Simulation summary

1. Mg2Ag5Sn (P4/mmm): r²SCAN+rVV10 net magnetization 0.00 μB per atom
2. MgCu2-type Pd2Ba, (111) slab: RPA, on RPBE's structures ΔE_ads of CO at the RPA level -1.47 eV
3. tetragonal AlInCu2S4 (I-4): r²SCAN+rVV10 net magnetization 0.00 μB per atom
4. rhombohedral Co2Fe3 (R-3m): r2SCAN bulk modulus B0 194 GPa
5. monoclinic Sc3SbS (C2/c): r2SCAN minimum swap energy ΔE_swap over pairs of unlike atoms 1.90 eV
6. monoclinic BeZnGe2N4 (Pc): the study of doping limits (r²SCAN, against HSE06's band edges) p-type pinning level E_pin − E_VBM 1.31 eV, n-type dopability limit below the conduction-band minimum (CBM) 0.89 eV, larger of the doping-limit offsets EC − E_lim(n) and E_lim(p) − EV 1.31 eV
7. tetragonal AlFe (P4/mmm), (110) slab: BEEF-vdW, on RPBE's structures BEEF-vdW oxygen adsorption energy E_ads -1.02 eV, BEEF-vdW nitrogen adsorption energy E_ads -0.02 eV, BEEF-vdW adsorption energy difference (N minus O) 0.99 eV
8. tetragonal SnGeSi2 (I-42d): r2SCAN G 51 GPa, modulus of elasticity in tension 125 GPa
9. tetragonal TiGa2ZnN4 (I-42m): r²SCAN+rVV10 enthalpy of formation -0.87 eV/atom
10. cubic SnCaF6 (Fm-3m): HSE06 calculated minimum direct band gap 8.14 eV, calculated band gap with SOC 8.13 eV
11. HfTaRe (Imma), (100) surface: r2SCAN surface energy γ 3.11 J/m²
12. cubic Ga26BiN27 (Fm-3m): r²SCANh ρ 7.69 g/cm³, energy above the convex hull of competing phases 542 meV atom⁻¹